DFT results

Ga vacancy plus 2 H near the interface of Al2O3 on GaN(0001), depth 0.8 Å in the GaN, Ga-polar (0001) face against Al2O3, interface 1 by HISS (remark: one site in one model; a metastable level in HSE06; includes a wider rearrangement of the stack; the same calculation in HSE06 missed its lab check) -> +3/+2 CTL relative to the GaN VBM 1.54 eV
trimolybdenum silicide (Pm-3n), Co diffusing by the vacancy mechanism, substituting for Mo, as a complex with a vacant Mo site by optB86b-vdW on r2SCAN geometries (remark: not checked against measurements) -> binding energy of the solute–vacancy pair (positive values mean binding) 0.24 eV